Calculated properties

NiAs-type MnTe; r²SCAN; pressure derivative of the band gap -68.1 meV/GPa; calculated ∂Eg/∂(ln V) 3.69 eV; calculated hydrostatic deformation potential of the lowest direct gap (dE/d ln V) 2.42 eV; logarithmic volume derivative of the magnetic moment 0.25; bulk modulus 54.2 GPa; vs experiment: bulk modulus 54 GPa